CdSiPAs (Cc)
functional: r2SCAN+D3(BJ)
computed electronic band gap: 1.48 eV

(010) BiPb₂ScO₆ surface (P2₁/c), 8.8 Å thick layer
functional: N12
computed electronic band gap: 1.21 eV

(100) W₃TiN₄ surface (Imm2), 4.3 Å thick layer
functional: r2SCAN+D3(BJ)
computed electronic band gap: 0.00 eV

(001) pyrite-type ruthenium diselenide surface, 9.0 Å thick layer
functional: HSE06@PBE
computed electronic band gap: 1.41 eV
experiment: bulk RuSe2 (Pa-3): band gap = 0.9 eV

(110) PtRhGe surface (F4̄3m), 8.1 Å thick layer
functional: HSE06
computed electronic band gap: 0.00 eV

(100) PdBaP surface (I4₁md), 4.4 Å thick layer
functional: HSE06
computed electronic band gap: 0.00 eV

(010) Cd₂Mg₂STe₃ surface (Cm), 4.4 Å thick layer
functional: HSE06
computed electronic band gap: 3.31 eV

(110) aluminum selenide surface (Imm2), 14.5 Å thick layer
functional: HSE06
computed electronic band gap: 3.17 eV
experiment: bulk Al2Se3 (α): band gap = 3.1 eV

Ca6NiSb2 (P-62m), (10-10) surface, 7.1 Å film
functional: MS-PBEl
computed electronic band gap: 0.00 eV

AlZnCa₆ (I4/mmm)
functional: SG4
computed electronic band gap: 0.00 eV

Ba2TaAs3 (Cmcm), (100) surface, 19.2 Å film
functional: HSE06
computed electronic band gap: 0.00 eV

(010) tellurium surface (P2₁2₁2₁), 17.0 Å thick layer
functional: HISS+SOC
computed electronic band gap: 0.65 eV
experiment: bulk Te (P3121): band gap = 0.34 eV (crystalline Te)